Computed values

## W2CrO9 in P-3m1, on the lattice of W2MoO9
DFT (PBE) results
density of states within about 0.4 eV of the Fermi level: 0.447 states/eV per atom

## CdCoO3 in P4/mmm, started as P4/mmm
LAK results
density of states within about 0.4 eV of the Fermi level: 0.420 states/eV per atom
spin polarisation near the Fermi level: -61.94 %
largest spin moment on one atom: 2.049 μB

## Fe₂Si₅ in P4/mmm
r2SCAN meta-GGA results
density of states within about 0.4 eV of the Fermi level: 0.333 states/eV per atom

## NbW₂MoSe₈ in Pmm2
PBE+D3(BJ) results
remark: doubtful: the average over energy may be far from the value at the Fermi level itself, and can even change the other way
density of states within about 0.4 eV of the Fermi level: 0.264 states/eV per atom